Calculations on ScInAlN3 [P3m1, No. 156] with PET-OMat-S (machine-learned potential) yield an incompressibility of 192 GPa.
Calculations on Cd4SnS5 [I4/mmm] with PET-OMAD-S (machine-learned potential) yield an incompressibility of 72 GPa.